When a short-circuited W(110)/wurtzite Al0.67Sc0.33N(0001)/W(110) capacitor (film thickness: 6 cation planes, alloy order: zigzag minority-cation chains, electrodes: bcc W strained to the film, interfaces: abrupt, single domain) is calculated with r²SCAN+rVV10 (remark: not checked against measurements; the film is so thin that its interfaces distort its middle), the normal component of the electric field within the film (negative if directed against the polarisation) is 4.9 MV/cm.
When a capacitor at V = 0 (film: wurtzite Al0.75Y0.25N (0001), both electrodes: TaN (111) with N termination) (8-cation-plane alloy slab with ordered zigzag chains of the minor cation, TaN in the NaCl structure epitaxially strained to the slab, atomically abrupt contacts, no domain walls) is calculated with LDA on r²SCAN+rVV10 geometries (remark: not checked against measurements; the electrode is strained by up to 7.8%; an electrode reconstructed), the normal component of the electric field within the film (negative if directed against the polarisation) is 1.5 MV/cm.